{"formula": "Al1 Ga1 In2 Se6", "sg": "Cm", "xc": "DFT (PBEsol)", "mean radius of the first coordination shell around the selenium site [Å]": 2.581}